Computed values

Sr2MoH6 [R-3m]; DFT-HSE06; theoretical minimum direct band gap: 1.30 eV; D_calc: 3.88 g/cc; formation energy ΔE_cp relative to the most competing phases: 10 meV atom⁻¹
hexagonal CuS; DFT-r2SCAN; formation enthalpy: -0.29 eV/atom [measured: formation enthalpy = -53.1 kJ/mol (covellite, 298.15 K)]
Sr16LaHf15O47F [P1]; r2SCAN0; total magnetic moment per atom: 0.00 Bohr magnetons per atom
LiTa3Os4(103) [I4/mmm]; DFT-r2SCAN; specific surface energy: 3.35 J/m²
CaGeSiO5 [P212121]; DFT-r2SCAN; volume: 11.1 Å3/atom
Fe3Ga2Te2 [C2/m]; DFT-r2SCAN; compression modulus: 29 GPa
pašavaite (Pd3Pb2Te2); r2SCAN+rVV10; formation enthalpy: -0.40 eV/atom
Lu3Bi13O24 [R3]; DFT-HSE06; theoretical minimum direct band gap: 3.56 eV
NdSI [Pca21]; r2SCAN+rVV10; D_calc: 5.52 g/cc; formation energy ΔE_cp relative to the most competing phases: 7 meV atom⁻¹ [measured: NdSI (rhombohedral, R-3m): density = 5.01 g/cm³ (X-ray density)]
CaIr2P2(10-10) [P3221]; DFT-r2SCAN (remark: may be polar); specific surface energy: 1.36 J/m²
SnH6C2P2O6 [R-3]; r2SCAN+rVV10; compression modulus: 15 GPa
Hf2Si2Te3S4 [P-1]; DFT-HSE06; theoretical minimum direct band gap: 0.69 eV; theoretical band gap with SOC: 0.53 eV
RbKBeSiSe4 [F222]; DFT-HSE06; theoretical energy band gap: 3.56 eV
Tl2La2Ti3O10 [I4/mmm]; r2SCAN+U+rVV10; D_calc: 7.10 g/cc; formation energy ΔE_cp relative to the most competing phases: -2 meV atom⁻¹
LuSiO2N(10-1) [C2/c]; DFT-r2SCAN; VBM depth below vacuum: 6.60 eV
Lu6Rh8O21 [C2/c]; DFT-r2SCAN; volume: 11.1 Å3/atom
Mo4InB4 [Pmmn]; DFT-r2SCAN; volume: 11.9 Å3/atom
La3AlTe6 [Cmc21]; DFT-HSE06; theoretical minimum direct band gap: 1.92 eV; theoretical band gap with SOC: 1.63 eV
Ca2FeGaO6 [P21/c], neutral O vacancy (V_O), O-rich; r2SCAN+rVV10; E_form: 1.68 eV
MnO [P63/mmc]; r2SCAN+U; D_calc: 4.64 g/cc [measured: MnO (manganosite, Fm-3m): density = 5.4 g/cm³]
Ca7BeNb8F48 [P1]; DFT-HSE06; theoretical energy band gap: 1.55 eV
Y2TiN2Se2 [I41/acd], face: (0 0 1); DFT-r2SCAN; area-weighted mean surface energy from the Wulff construction: 0.35 J/m²; relative area of the most exposed facet family in the Wulff construction: 75 %; Wulff shape flatness: 5.56; Wulff shape elongation: 1; particle sphericity from the Wulff construction: 0.57; formation energy at a particle size of 5 nm: -1.885 eV/atom
K2TaNbO6 [P4mm]; DFT-r2SCAN; D_calc: 5.80 g/cc; formation energy ΔE_cp relative to the most competing phases: 2 meV atom⁻¹; atomisation energy per atom: 6.16 eV/atom
Bi4B6O15 [C2/c]; DFT-r2SCAN; compression modulus: 135 GPa
Ca26ZrC27Se9(11-21) [P-6m2]; DFT-r2SCAN (remark: may be polar); specific surface energy: 0.94 J/m²
Ti2Nb21S43 [R3]; r2SCAN+rVV10; volume: 19.5 Å3/atom
CsAgTe [Pmma]; r2SCAN+rVV10; volume: 39.7 Å3/atom
TlCrGeSeS3(001) [P21/m]; DFT-r2SCAN; VBM depth below vacuum: 4.20 eV
V5S4(100) [I4/m]; DFT-r2SCAN; molecular N2 adsorption energy (DFT, r2SCAN): -0.73 eV
K3TlTiO2F4 [I4mm]; r2SCAN+rVV10; theoretical energy band gap: 1.89 eV
Co2AlGe [Fm-3m]; DFT-r2SCAN; volume: 11.5 Å3/atom
monoclinic VO2(011) [P21/c]; DFT-r2SCAN; specific surface energy: 0.31 J/m²